Within DFT-LDA, cadmium diarsenide (CdAs2) (space group I4_122) (under biaxial strain of -4.5% in the (110) plane) is found to have an energy relative to the unstrained cell of 38.66 meV/atom and a mean in-plane stress, positive in tension of -6.118 GPa.
Al3P2As (space group I-4m2) (+3% biaxial strain in the (001) plane) was studied in DFT (PBEsol), where its energy relative to the unstrained cell equals 13.38 meV/atom and its mean in-plane stress, positive in tension equals 3.279 GPa.
Within SOGGA11, AlIn4PAs4 (space group Imm2) (+1% uniaxial strain parallel to [100]) is found to have an energy relative to the unstrained cell of 0.462 meV/atom and a uniaxial stress, positive in tension of 0.605 GPa.
Cd3Mg2Se5 (space group I-4m2) (under biaxial strain of -0.5% in the (001) plane) was studied in r2SCAN+rVV10, where its energy relative to the unstrained cell equals 0.180 meV/atom and its mean in-plane stress, positive in tension equals -0.211 GPa.
Within PET-MAD-S 1.6+D3(BJ) (machine-learned potential), AgCuGa2Te3S (space group Cm) (-1.5% biaxial strain in the (001) plane) is found to have an energy relative to the unstrained cell of 2.227 meV/atom and a mean in-plane stress, positive in tension of -0.924 GPa.
Within hybrid DFT (HSE06), ReB2-type RuB2 (space group P63/mmc) (+2% uniaxial strain along [0001]) (remark: doubtful) is found to have an energy relative to the unstrained cell of 9.303 meV/atom.
Within PET-OMAD-S (machine-learned potential), HgZnZr2Sc8 (space group I4/mmm) (-1% uniaxial strain parallel to [110]) is found to have an energy relative to the unstrained cell of 0.463 meV/atom and a uniaxial stress, positive in tension of -0.661 GPa.
KYS2 (space group R-3m) (+1% biaxial strain in the (11-20) plane) was studied in WC, where its energy relative to the unstrained cell equals 1.553 meV/atom and its mean in-plane stress, positive in tension equals 0.968 GPa.
Within DFT (PBEsol), SnTi2Ca2SiO10 (space group C2) (under biaxial strain of +0.75% in the (010) plane) is found to have an energy relative to the unstrained cell of 0.796 meV/atom and a mean in-plane stress, positive in tension of 1.366 GPa.
tetragonal lead titanate (space group P4mm) (+2% equibiaxial strain in (110), other strain components zero) was studied in DFT (PBEsol), where its energy relative to the unstrained cell equals 6.751 meV/atom and its mean in-plane stress, positive in tension equals 4.027 GPa.
Pb5C4Ge (space group I-4m2) (under biaxial strain of +0.5% in the (001) plane) was studied in PET-OMat-S (machine-learned potential), where its energy relative to the unstrained cell equals 0.322 meV/atom and its mean in-plane stress, positive in tension equals 0.472 GPa.
Within MACE-MPA-0 (machine-learned potential), HgMoO4 (space group C2/c) (-2.4% biaxial strain in the (100) plane) is found to have an energy relative to the unstrained cell of 3.675 meV/atom and a mean in-plane stress, positive in tension of -1.704 GPa.
Within rSCAN, Na2RbH3 (space group Immm) (+0.75% uniaxial strain parallel to [001]) is found to have an energy relative to the unstrained cell of 0.041 meV/atom and a uniaxial stress, positive in tension of 0.239 GPa.
TlKI2 (space group R3m) (+4.5% uniaxial strain parallel to [11-20]) was studied in r2SCAN+SOC, where its energy relative to the unstrained cell equals 2.628 meV/atom and its uniaxial stress, positive in tension equals 0.421 GPa.
Within PET-OMAD-S (machine-learned potential), zirconium molybdate (ZrMo2O8) (space group Pmn2_1) (+2% uniaxial strain parallel to [010]) is found to have an energy relative to the unstrained cell of 0.919 meV/atom and a uniaxial stress, positive in tension of 0.788 GPa.
calcium telluride (CaTe) (space group P6_3/mmc) (+1.5% [1-100] uniaxial strain, lateral dimensions fixed) was studied in PET-OMat-S+D3(BJ) (machine-learned potential), where its energy relative to the unstrained cell equals 1.428 meV/atom and its uniaxial stress, positive in tension equals 0.948 GPa.